DFT results

1. wurtzite aluminum nitride (P6<sub>3</sub>mc, #186), Zr-Si pair (Zr<sub>Al</sub>–Si<sub>Al</sub>), charge 0, spin 1, about C1 symmetry, nucleus: Al with 4 N at 1.83 to 1.90 Å, 3.21 Å from the atom with the most spin: HSE06 (remark: the isotropic part lacks core polarization) isotropic ²⁷Al hyperfine coupling a 14.1 MHz, axial ²⁷Al hyperfine coupling b (A∥ = a + 2b) 0.77 MHz
2. α-alumina, Tc incorporated on the Al sublattice, charge +1, spin 3/2, about C3 symmetry, nucleus: Al with 6 O at 1.85 to 1.97 Å, 3.3 Å from the atom with the most spin, mean of 3 alike: DD-PBE0 on HSE06 geometries (remark: the isotropic part lacks core polarization) isotropic ²⁷Al hyperfine coupling a 4.12 MHz, axial ²⁷Al hyperfine coupling b (A∥ = a + 2b) 0.77 MHz